CuIrSc2 (No. 225), +0.8% biaxial strain in the (110) plane
functional: MGGAC
density of states within about 0.2 eV of the Fermi level: 0.532 states/eV per atom
mean Fermi velocity: 5.006 10⁵ m/s

Ni4W (No. 139)
functional: MACE-MPA-0 (machine-learned potential)
formation energy: 0.06 eV/atom

ScAsO4 (I41/a)
functional: MACE-MPA-0 (machine-learned potential)
remark: without LO-TO splitting
highest zone-center phonon frequency: 755 cm-1

rock-salt MgSe, -1% biaxial strain in the (001) plane
functional: WC
volume: 20.0 Å³/atom

AuBaMg2Si (No. 107)
functional: DFT (PBEsol)
phonon-limited resistivity at 300 K: 16.7 μΩ cm

O6TeTiZn (No. 149)
functional: r2SCAN meta-GGA
remark: doubtful
hole mass (harmonic mean over directions): 2.857 m_e

Ga2SeTe2 (No. 9)
functional: TASK
mean electron effective mass: 0.37 m_e

Hf3C2N (P-3m1), +1.8% shear strain between [0001] and [1-100]
functional: r2SCAN meta-GGA
mean distance to the nearest neighbour: 2.267 Å
shortest distance from N to its first shell of neighbours: 2.295 Å
longest distance from N to its first shell of neighbours: 2.341 Å